DFT results

compound & symmetry & case & functional & remark & result \\
\hline
Cs$_{4}$Cr$_{2}$S$_{5}$ & Cm & - & DFT-r2SCAN & - & largest single-site spin moment (m$_{max}$) 2.575 μ_B \\
LuBa$_{2}$Cu$_{3}$O$_{6}$ & P4/mmm & -2.4% biaxial strain in the (001) plane, other dimensions held & DFT-PBEsol & - & E(ε) − E(0) 18.27 meV atom⁻¹; average in-plane stress (tensile positive) -9.334 GPa \\
Li$_{2}$PdCd & Fm-3m & on the lattice of Li2PdAg & DFT-r2SCAN & doubtful & mean Fermi velocity ⟨v$_{F}$⟩ 9.694 10⁵ m/s \\
Mo4SSe7 & Cm & - & PBE+D3(BJ) & - & calculated E$_{g}$ (direct) 1.137 eV \\
FePt$_{2}$Ni$_{9}$ & P4/mmm & +2% biaxial strain in the (110) plane & DFT-PBE & - & density of states within about 0.4 eV of the Fermi energy 1.238 states/eV per atom; DOS spin polarization near E$_{F}$ -56.33 %; largest single-site spin moment (m$_{max}$) 2.847 μ_B \\
Mn$_{2}$HfTiO$_{6}$ & R3 & -0.5% biaxial strain in the (0001) plane & DFT (LDA) & - & lattice strain perpendicular to the (0001) planes 0.503 % \\
TaSe$_{2}$ (tantalum diselenide) & - & two-dimensional (2D) nanosheet & DFT-r2SCAN & - & work function Φ 5.5 eV \\
příbramite (copper antimony diselenide) & - & +3% biaxial strain in the (001) plane & DFT-r2SCAN & - & E(ε) − E(0) 10.13 meV atom⁻¹; average in-plane stress (tensile positive) 2.154 GPa \\
SbGaS2Te & Imm2 & at 1 GPa & DFT-r2SCAN & - & atomic volume 30 Å³ per atom \\
tetragonal zirconium dioxide & - & -1% uniaxial strain along [100] & rigid-ion Morse (force field) & doubtful: this method may have relaxed the cell to another structure than the given one & E(ε) − E(0) 1.200 meV atom⁻¹; uniaxial stress (tension positive) -3.555 GPa \\
HfSiC$_{2}$ & P6$_{3}$mc & - & DFT-PBEsol & - & atomic volume 13 Å³ per atom \\
SiSn & Ama2 & - & DFT-PBEsol & - & ρ$_{calc}$ 4.533 g/cm^3; mean NN distance 2.488 Å; lattice constant a 4.216 Å; b lattice parameter 11.99 Å; c-axis lattice parameter 8.508 Å; average of the 4 shortest interatomic distances from the Sn site 2.667 Å \\